Simulation summary

| Compound | Symmetry | Theory | Remark | Result |
|---|---|---|---|---|
| Zn4B6O12S | I-43m | DFT-r2SCAN | signs depend on the cell's orientation | SHG coefficient d14 0.82 pm/V |
| BiB3O6 | Pca21 | DFT-r2SCAN | signs depend on the cell's orientation | SHG coefficient d31 2.51 pm/V; SHG coefficient d32 1.91 pm/V; SHG coefficient d33 -1.02 pm/V |
| Ba2ZnGe2OS6 | P-42_1m | DFT-r2SCAN | signs depend on the cell's orientation | SHG coefficient d14 -1.38 pm/V |
| ordered MgSe0.5S0.5 | P-4m2 | DFT-r2SCAN | signs depend on the cell's orientation | SHG coefficient d31 2.29 pm/V |
| ordered Mg0.5Zn0.5S | Cm | DFT-r2SCAN | signs depend on the cell's orientation | SHG coefficient d31 -2.57 pm/V; SHG coefficient d11 -2.37 pm/V; SHG coefficient d12 2.25 pm/V; SHG coefficient d33 0.87 pm/V; SHG coefficient d32 0.74 pm/V; SHG coefficient d13 -0.21 pm/V |
| MgIn2SnO6 | R3 | DFT-r2SCAN | signs depend on the cell's orientation | SHG coefficient d33 -1.88 pm/V; SHG coefficient d11 1.24 pm/V; SHG coefficient d22 0.45 pm/V; SHG coefficient d31 -0.17 pm/V |
| ordered Hf0.875Zr0.125O2 | P1 | DFT-r2SCAN | signs depend on the cell's orientation | SHG coefficient d16 3.51 pm/V; SHG coefficient d12 -3.42 pm/V; SHG coefficient d13 3.19 pm/V; SHG coefficient d23 -3.13 pm/V; SHG coefficient d11 0.33 pm/V; SHG coefficient d22 -0.21 pm/V |
| ZnIn2Te2S2 | P1 | DFT-r2SCAN | signs depend on the cell's orientation | SHG coefficient d11 -4.68 pm/V; SHG coefficient d22 -4.08 pm/V; SHG coefficient d31 -3.23 pm/V; SHG coefficient d13 -2.05 pm/V |
| barium copper zirconium sulfide BaCu2ZrS4 | I222 | DFT-r2SCAN | signs depend on the cell's orientation | SHG coefficient d14 -16.7 pm/V |
| (H3O)In(HPO3)2 | P6_3mc | DFT-r2SCAN | signs depend on the cell's orientation | SHG coefficient d31 0.34 pm/V; SHG coefficient d33 0.02 pm/V |
| YSc(AsO4)2 | I-4m2 | DFT-r2SCAN | signs depend on the cell's orientation | SHG coefficient d31 -1.23 pm/V |
| La2NTeF | I-4m2 | DFT-r2SCAN | signs depend on the cell's orientation | SHG coefficient d31 27.2 pm/V |
| C3H5N5O3Zn | Cc | DFT-r2SCAN | signs depend on the cell's orientation | SHG coefficient d12 -2.33 pm/V; SHG coefficient d11 1.86 pm/V; SHG coefficient d31 1.62 pm/V; SHG coefficient d32 -1.52 pm/V; SHG coefficient d33 -0.38 pm/V; SHG coefficient d13 0.31 pm/V |
| Ba3La4O9 | R3 | DFT-r2SCAN | signs depend on the cell's orientation | SHG coefficient d11 -2.75 pm/V; SHG coefficient d33 0.67 pm/V; SHG coefficient d22 -0.26 pm/V; SHG coefficient d31 -0.10 pm/V |
| ordered BaSr1.5Ca0.5MgSi2O8 | Pm | DFT-r2SCAN | signs depend on the cell's orientation | SHG coefficient d33 0.07 pm/V; SHG coefficient d32 -0.07 pm/V; SHG coefficient d12 -0.06 pm/V; SHG coefficient d13 -0.06 pm/V; SHG coefficient d11 -0.03 pm/V; SHG coefficient d31 -0.01 pm/V |
| MgGa2Te3Se | P1 | DFT-r2SCAN | signs depend on the cell's orientation | SHG coefficient d14 -57.8 pm/V; SHG coefficient d32 -16.5 pm/V; SHG coefficient d31 14.1 pm/V; SHG coefficient d13 -11.7 pm/V; SHG coefficient d22 -8.47 pm/V; SHG coefficient d11 -7.69 pm/V |
| K2HAsO4·6H2O | Cc | DFT-r2SCAN | signs depend on the cell's orientation | SHG coefficient d13 -0.36 pm/V; SHG coefficient d31 -0.34 pm/V; SHG coefficient d32 -0.28 pm/V; SHG coefficient d11 -0.17 pm/V; SHG coefficient d33 -0.05 pm/V; SHG coefficient d12 0.04 pm/V |
| ZrRhBi intermetallic | F-43m | DFT-r2SCAN | signs depend on the cell's orientation | SHG coefficient d14 -206 pm/V |
| magnesium beryllium sulfide MgBeS2 | I-42d | DFT-r2SCAN | signs depend on the cell's orientation | SHG coefficient d14 1.95 pm/V |
| CsTbSiS4 | P2_12_12_1 | DFT-r2SCAN | signs depend on the cell's orientation | SHG coefficient d14 -0.72 pm/V |
| magnesium indium hafnium oxide MgIn2HfO6 | R3 | DFT-r2SCAN | signs depend on the cell's orientation | SHG coefficient d11 1.83 pm/V; SHG coefficient d22 1.66 pm/V; SHG coefficient d33 -1.41 pm/V; SHG coefficient d31 0.20 pm/V |
| LaAgTa2O7 | I-4m2 | DFT-r2SCAN | signs depend on the cell's orientation | SHG coefficient d31 -1.48 pm/V |
| ordered Mg0.2Cd0.8Te | R3m | DFT-r2SCAN | signs depend on the cell's orientation | SHG coefficient d33 -52.1 pm/V; SHG coefficient d22 43.9 pm/V; SHG coefficient d31 28.8 pm/V |
| sodium palladium sulfide Na2PdS2 | Cmc2_1 | DFT-r2SCAN | signs depend on the cell's orientation | SHG coefficient d31 30.9 pm/V; SHG coefficient d33 6.01 pm/V; SHG coefficient d32 -1.50 pm/V |